Calculated properties

I4/m Hf5Te4(110) on Im-3m W(110); r2SCAN+rVV10; work of separation: 2.51 J m⁻²; shortest interatomic distance across the interface: 2.78 angstrom; Φ(film) − Φ(substrate): -1.46 eV
gallium(010) on lithium niobate-structured lithium niobate (112̄0); r2SCAN+rVV10 with HSE06 band edges; ΦBn: 0.619 eV
YCuS₂(100)/barium ditelluride (101); r2SCAN+rVV10 with HSE06 band edges; valence-band offset (film minus the substrate): -0.760 eV; conduction-band offset (film minus the substrate): 0.811 eV
barium iodide (101)/lutetium oxide (110); r2SCAN+rVV10 with HSE06 band edges; valence-band offset (film minus the substrate): 0.161 eV; conduction-band offset (film minus the substrate): -1.66 eV
tin(100) deposited on diplatinum silicide (100), lattice match 2; r2SCAN+rVV10; work of separation: 1.84 J m⁻²; shortest interatomic distance across the interface: 2.74 angstrom; Φ(film) − Φ(substrate): -1.16 eV
Im-3m Na(110) on P63/mmc MnSb(10-10), fit 2; r2SCAN+rVV10; work of separation: 1.26 J m⁻²; shortest interatomic distance across the interface: 3.06 angstrom; Φ(film) − Φ(substrate): -1.73 eV
Sc7Si2Te2 in Imm2, substrate: Mg(0001); r²SCAN; in-plane strain for the best simple epitaxial match to the magnesium (0001) substrate: 20.6 %; area of the smallest cell lattice-matched to magnesium (0001) to within 2%: 210 Å²
P63/mmc CrSb(10-11) on P42/mmc PtS(100); r2SCAN+rVV10; shortest interatomic distance across the interface: 2.33 angstrom; interface dipole potential step ΔV: -1.03 eV
lanthanum gallate (100)/copper vanadium selenide (110); r2SCAN+rVV10 with HSE06 band edges; valence-band offset (film minus the substrate): -2.44 eV; conduction-band offset (film minus the substrate): 1.36 eV
palladium(110) contact to lithium zinc phosphide (110); r2SCAN+rVV10 with HSE06 band edges (remark: this method failed a lab check: a barrier's change between two metals on one substrate); ΦBn: 1.29 eV; ΦBp: 0.560 eV
barium stannate (100)/lanthanum oxybromide (001); r2SCAN+rVV10 with HSE06 band edges; valence-band offset (film minus the substrate): 1.87 eV; conduction-band offset (film minus the substrate): -0.574 eV
Pnma LaLuO3(001) on I4/m Ba2CaWO6(112); r2SCAN+rVV10; work of separation: 2.62 J m⁻²; shortest interatomic distance across the interface: 1.96 angstrom; interface dipole potential step ΔV: -0.381 eV